B at the Σ17 (410)[001] symmetric tilt grain boundary in fcc Cu, interstitial, 1.26 solute atoms per nm² by LAK + Landauer transport (remark: the same calculation in r2SCAN missed its lab check on pure metals' clean boundaries; may not be converged) -> increase in resistance-area product over the clean boundary 0.036 fΩ m², area-normalized resistance 0.170 fΩ m², electron reflection coefficient R (mean) 16.1 %, Landauer conductance per unit area 0.9507 ×10¹⁵ S/m²
P substituting for Al at the Σ5 (310)[001] symmetric tilt grain boundary in θ-CuAl2, 2.2 solute atoms per nm² by PBEsol + Landauer transport (remark: the same calculation in r2SCAN missed its lab check on pure metals' clean boundaries; may include another fault beside the boundary; may not be converged) -> increase in resistance-area product over the clean boundary 0.22 fΩ m², area-normalized resistance 0.667 fΩ m², electron reflection coefficient R (mean) 39.0 %, Landauer conductance per unit area 0.5840 ×10¹⁵ S/m²
Sn impurity in a Σ3 [11̄0](112) symmetric tilt boundary of FCC Ir, substitutional at Ir site, 2.76 solute atoms/nm² by LAK + Landauer transport (remark: the same calculation in r2SCAN missed its lab check on pure metals' clean boundaries; may not be converged) -> increase in resistance-area product over the clean boundary 0.178 fΩ m², area-normalized resistance 0.781 fΩ m², electron reflection coefficient R (mean) 60.6 %, Landauer conductance per unit area 0.7762 ×10¹⁵ S/m²
Cl at the Σ = 9 (114)[11̄0] symmetric tilt grain boundary in bcc W, interstitial site, solute coverage 2.35 atoms/nm² by PBEsol + Landauer transport (remark: the same calculation in r2SCAN missed its lab check on pure metals' clean boundaries; may not be converged) -> increase in resistance-area product over the clean boundary 0.37 fΩ m², area-normalized resistance 1.60 fΩ m², electron reflection coefficient R (mean) 60.3 %, Landauer conductance per unit area 0.3774 ×10¹⁵ S/m²
Ag at the Σ5 twist boundary on the (001) plane of bcc Mo, substitutional at Mo site, 1.01 solute atoms/nm² by r²SCAN + Landauer transport (remark: this method missed its lab check on pure metals' clean boundaries; may not be converged) -> increase in resistance-area product over the clean boundary 0.010 fΩ m², area-normalized resistance 1.12 fΩ m², electron reflection coefficient R (mean) 58.1 %, Landauer conductance per unit area 0.5177 ×10¹⁵ S/m²
O-decorated Σ11 (113)[11̄0] STGB of FCC Al, interstitial site, solute coverage 1.08 atoms/nm² by r²SCAN + Landauer transport (remark: this method missed its lab check on pure metals' clean boundaries; may not be converged) -> increase in resistance-area product over the clean boundary 0.035 fΩ m², area-normalized resistance 0.382 fΩ m², electron reflection coefficient R (mean) 35.4 %, Landauer conductance per unit area 0.9271 ×10¹⁵ S/m²
Co replacing Al at the Σ = 11 (113)[11̄0] symmetrical tilt grain boundary in Cu3Au-type Al₃Sc, solute coverage 0.9 atoms/nm² by r²SCAN + Landauer transport (remark: this method missed its lab check on pure metals' clean boundaries; the solute hardly binds there; the solute's site lies off the boundary plane; what a magnetic solute adds depends strongly on the functional; the functionals differ on the solute's moment; may not be converged) -> increase in resistance-area product over the clean boundary 0.030 fΩ m², area-normalized resistance 1.77 fΩ m², electron reflection coefficient R (mean) 50.3 %, Landauer conductance per unit area 0.2841 ×10¹⁵ S/m²
O impurity at the fcc Rh Σ9 (114)[11̄0] symmetric tilt GB, interstitial site, solute coverage 0.82 atoms/nm² by r²SCAN + Landauer transport (remark: this method missed its lab check on pure metals' clean boundaries; may not be converged) -> increase in resistance-area product over the clean boundary 0.057 fΩ m², area-normalized resistance 0.467 fΩ m², electron reflection coefficient R (mean) 52.6 %, Landauer conductance per unit area 1.126 ×10¹⁵ S/m²